First-principles data

| formula | space group | method | remark | heat of formation [eV/atom] |
|---|---|---|---|---|
| In<sub>4</sub>As<sub>3</sub>P | P-43m, No. 215 | PET-OMat-S+D3(BJ) (machine-learned potential) | - | -0.17 |
| Fe<sub>2</sub>CoPt | Cmmm, No. 65 | MACE-MPA-0 (machine-learned potential) | - | -0.08 |
| Ge<sub>4</sub>SSe<sub>3</sub> | Pm, No. 6 | DFT (r2SCAN) | doubtful: it includes the strain energy of another functional's geometry | -0.19 |
| Al2In2PAs2Sb | Pmm2 | rSCAN | doubtful: it includes the strain energy of another functional's geometry | -0.42 |